{"formula": "In-Ga-O in the amorphous phase (In:Ga at. ratio 2:1)", "case": "In atom (bonded to 6 O; 3.34 Å from the defect) at interstitial H (charge -1; as H on metal; nearest metals In at 1.9 Å, In at 1.9 Å, Ga at 2.3 Å, In at 3.2 Å and Ga at 3.3 Å)", "xc": "HSE06 on r²SCAN geometries", "remark": "such values missed their lab check, which had only other elements; a learned potential made the glass; usually not the lowest form at this charge", "nuclear quadrupole interaction constant C_Q(¹¹⁵In) [MHz]": 179}